First-principles data

Task: estimate the transition-state theory on rev-vdW-DF2//r2SCAN+rVV10 (no better than guessing on published processes) result for the initial uptake of (cyclopentadienyl)tris(dimethylamido)hafnium with no inhibitor on bare NiAl(110) versus amorphous SiO₂ with 4.1 OH per nm² (precursor at 10 Pa) (remark: this method missed its lab check on sticking probabilities; first steps on ideal surfaces, not a film's selectivity; one patch of a glass that a learned potential made; the limits are for a further step that takes 1 s or no time; the slab has a lower form; this approach missed its lab check on selectivity; uptake on NiAl(110) may be too high).
Answer: lower limit of log10 of the uptake rate on NiAl(110) over that on SiO2 (150 °C) -7.8, lower limit of log10 of the uptake rate on NiAl(110) over that on SiO2 (250 °C) -7.8, lower limit of log10 of the uptake rate on NiAl(110) over that on SiO2 (350 °C) -7.8, upper limit of log10 of the uptake rate on NiAl(110) over that on SiO2 (150 °C) -3.3, upper limit of log10 of the uptake rate on NiAl(110) over that on SiO2 (250 °C) -4.6 and upper limit of log10 of the uptake rate on NiAl(110) over that on SiO2 (350 °C) -5.3